First-principles data

[r2SCAN+D4] Al(OH)3 (space group R3c): volumetric mass density = 2.74 g/cm^3, energy relative to competing phases = 26 meV atom⁻¹; vs expt.: Al(OH)3 (gibbsite, P21/c): density 2.3 g/cm³ (mineral, from specific gravity)
[r2SCAN] LaCoO3 (lanthanum cobaltate) (space group Pnma, No. 62): volumetric mass density = 7.40 g/cm^3; vs expt.: LaCoO3 (R-3c): density 7.28 g/cm³ (298 K, theoretical density from lattice constants)
[r2SCAN+rVV10] SbI3Cl8 (space group P-1, No. 2): volumetric mass density = 3.50 g/cm^3, energy relative to competing phases = -14 meV atom⁻¹, energy of cohesion = 2.07 eV per atom
[r2SCAN+U] MnF3 (manganic fluoride) (space group R-3, No. 148): volumetric mass density = 3.48 g/cm^3, energy relative to competing phases = 17 meV atom⁻¹; vs expt.: MnF3 (triclinic, distorted rhombohedral, P-1): density 3.66 g/cm³ (powder, X-ray diffraction)
[r2SCAN] Cs2Zn3Al3P6 (space group R32), no spin: volumetric mass density = 3.83 g/cm^3, energy of cohesion = 3.22 eV per atom, total density of states (TDOS) at E_F = 0.29 per eV per atom
[r2SCAN+rVV10] NbAg2CsS4 (space group I-42m, No. 121): volumetric mass density = 4.56 g/cm^3, energy of cohesion = 4.10 eV per atom
[r2SCAN] Pt4Zr3 (space group R-3, No. 148): volumetric mass density = 13.75 g/cm^3, energy relative to competing phases = 34 meV atom⁻¹, energy of cohesion = 6.84 eV per atom, total density of states (TDOS) at E_F = 0.49 per eV per atom
[r2SCAN] PtPd2Fe (space group P4/mmm, No. 123): volumetric mass density = 13.29 g/cm^3, energy relative to competing phases = 3 meV atom⁻¹, energy of cohesion = 4.85 eV per atom, total density of states (TDOS) at E_F = 0.62 per eV per atom
[PBE] Ni2TaAl (space group Fm-3m): volumetric mass density = 10.07 g/cm^3, energy relative to competing phases = 11 meV atom⁻¹, energy of cohesion = 5.73 eV per atom, total density of states (TDOS) at E_F = 0.56 per eV per atom
[PBE] Na2GaH5 (space group C2/m): volumetric mass density = 1.67 g/cm^3, energy relative to competing phases = 32 meV atom⁻¹, energy of cohesion = 2.11 eV per atom
[r2SCAN] h-lithium manganese borate: volumetric mass density = 3.33 g/cm^3, energy relative to competing phases = -7 meV atom⁻¹, energy of cohesion = 5.60 eV per atom
[PBE] SnRhEr (space group P-62m, No. 189): volumetric mass density = 10.32 g/cm^3, energy relative to competing phases = -96 meV atom⁻¹, total density of states (TDOS) at E_F = 0.65 per eV per atom
[r2SCAN] LuRuCdH6 (space group F-43m): volumetric mass density = 8.09 g/cm^3, energy relative to competing phases = 19 meV atom⁻¹, energy of cohesion = 3.14 eV per atom, total density of states (TDOS) at E_F = 0.43 per eV per atom
[r2SCAN+rVV10] TiHgI3 (space group P-6c2, No. 188): volumetric mass density = 5.10 g/cm^3, energy relative to competing phases = 110 meV atom⁻¹, energy of cohesion = 2.66 eV per atom
[PBE] CrBaF6 (space group R-3m, No. 166): volumetric mass density = 4.32 g/cm^3, energy relative to competing phases = -55 meV atom⁻¹, energy of cohesion = 4.70 eV per atom, total density of states (TDOS) at E_F = 0.49 per eV per atom
[r2SCAN] Cu2LiF6 (space group P42/mnm, No. 136): volumetric mass density = 4.35 g/cm^3, energy relative to competing phases = -28 meV atom⁻¹, energy of cohesion = 3.73 eV per atom
[r2SCAN+rVV10] sulvanite VCu3S4 (space group P-43m, No. 215): volumetric mass density = 4.04 g/cm^3, energy relative to competing phases = -98 meV atom⁻¹, energy of cohesion = 4.40 eV per atom; vs expt.: density 4 g/cm³ (sulvanite, specific gravity)
[r2SCAN] delafossite AgCrO2 (space group R-3m): volumetric mass density = 6.70 g/cm^3, energy relative to competing phases = -30 meV atom⁻¹, energy of cohesion = 4.68 eV per atom; vs expt.: density 6.63 g/cm³ (delafossite type)
[r2SCAN] elpasolite FeKCs2F6: volumetric mass density = 4.27 g/cm^3, energy relative to competing phases = -46 meV atom⁻¹, energy of cohesion = 4.18 eV per atom
[r2SCAN+U] Mn3Cs4F12 (space group I4/mmm, No. 139): volumetric mass density = 4.46 g/cm^3
[r2SCAN] Ni2Co2CeSi (space group Amm2, No. 38): volumetric mass density = 8.01 g/cm^3, energy relative to competing phases = 113 meV atom⁻¹, energy of cohesion = 4.89 eV per atom, total density of states (TDOS) at E_F = 0.91 per eV per atom
[r2SCAN] Zr4CoN4 (space group Cmcm, No. 63): volumetric mass density = 7.21 g/cm^3, energy of cohesion = 6.80 eV per atom, total density of states (TDOS) at E_F = 0.34 per eV per atom
[PBE] GaPtY (space group Pnma, No. 62): volumetric mass density = 9.90 g/cm^3, energy relative to competing phases = -68 meV atom⁻¹, energy of cohesion = 5.23 eV per atom, total density of states (TDOS) at E_F = 0.55 per eV per atom
[r2SCAN] Sc3CoC4H (space group Immm, No. 71): volumetric mass density = 4.52 g/cm^3, energy relative to competing phases = 4 meV atom⁻¹, energy of cohesion = 6.03 eV per atom, total density of states (TDOS) at E_F = 0.18 per eV per atom